DFT results

At the r2SCAN meta-GGA level, the (100) surface of GaAl4P5 [I-4] (13.1 Å film) shows an electron affinity of 4.68 eV.

According to DFT (PBEsol), the (11-20) facet of Hg2STe [No. 160] (6.6 Å thick) has an electron affinity of 4.47 eV.

According to DFT (PBEsol), the (11-20) facet of Pb2SSe [No. 166] (8.6 Å thick) has an electron affinity of 3.38 eV.

At the DFT (PBE) level, the (100) facet of YSc4N5 [No. 12] (18.8 Å thick) shows an electron affinity of 3.51 eV.